We ran DFT-PBEsol on the (001) surface of NiCu6 in C2/m (15.0 Å film) and found that its DOS within ~0.2 eV of E_F is 0.421 states/eV per atom. We ran hybrid DFT (HSE06) on a neutral zinc-site vacancy (site 2 of 3) in MgAu₆Zn₅ in C2/m (24-atom supercell, elemental reference states) (remark: doubtful: it includes the strain energy of another functional's geometry) and found that its defect formation energy is 0.67 eV. When a (110)-oriented surface of Ni₃Ga₂Al in P4/mmm (thickness t = 4.0 Å) is calculated with r²SCAN+rVV10, the WF is 4.92 eV. We ran DFT (LDA) on a (001)-oriented surface of Rh₂MoO₆ in P4₂/mnm (thickness t = 13.5 Å) and found that its DOS within ~0.2 eV of E_F is 0.606 states/eV per atom. When neutral carbon at an interstitial site in BaPdP in P2₁3 (24-atom supercell, elemental reference states) is calculated with AM05 (remark: doubtful: it includes the strain energy of another functional's geometry), the defect formation energy is 2.66 eV. We ran DFT (LDA) on a neutral indium-site vacancy in TlSe-type In₀.₅Ga₀.₅Se in I4/mcm (32-atom host supercell) (remark: doubtful: a reported test of magnetic order or of stability may not show what is said of it) and found that its DOS within ~0.4 eV of E_F is 0.253 states/eV per atom. We ran optB86b-vdW on a (10-11)-oriented surface of Ag₃Te in P6₃/mmc (thickness t = 10.6 Å) and found that its WF is 4.70 eV. When the (110) surface of Y3Ru2Au in P4/mmm (7.2 Å film) is calculated with DFT (r2SCAN), the surface energy is 1.54 J m-2. We ran DFT (r2SCAN) on a (001)-oriented surface of SrLaCo in Cmcm (thickness t = 7.9 Å) and found that its DOS within ~0.2 eV of E_F is 1.128 states/eV per atom. We ran MACE-MPA-0 (machine-learned potential) on Pd₇Al₃ in C2/m (remark: without LO-TO splitting) and found that its highest optical phonon frequency at Γ is 289 cm-1. We ran hybrid DFT (HSE06) on carbon incorporated on the phosphorus sublattice in LaPd₄P₂ in P4₂/mnm (substitution level 1/8) and found that its substitution energy is 4.24 eV. We ran DFT (r2SCAN) on a (11-20)-oriented surface of SrZnSi in P6₃/mmc (thickness t = 6.4 Å) and found that its computed energy gap is 0.00 eV. When a (001)-oriented surface of Mn₃Si in Pmmn (thickness t = 12.7 Å) is calculated with DFT-PBEsol (remark: doubtful), the DOS within ~0.2 eV of E_F is 0.995 states/eV per atom, the spin polarization near the Fermi level is 5.89 % and the largest local magnetic moment (spin contribution) is 2.489 μB. When bismuth incorporated on the antimony sublattice (3-fold site) in BaSb₃ in C2/m (substitution level 1/24) is calculated with hybrid DFT (HSE06), the DOS within ~0.4 eV of E_F is 0.112 states/eV per atom. We ran PBEsol+DMFT on Fe₅Co₆Al in C2/m and found that its long-time d-shell moment in the paramagnet (maximum over sites) is 2.473 μB and its largest equal-time local magnetic moment of any d shell is 2.714 μB. When a neutral carbon-site vacancy in HfZr₃CN₃ in P4mm (32-atom host supercell) is calculated with DFT (r2SCAN), the DOS within ~0.4 eV of E_F is 0.299 states/eV per atom.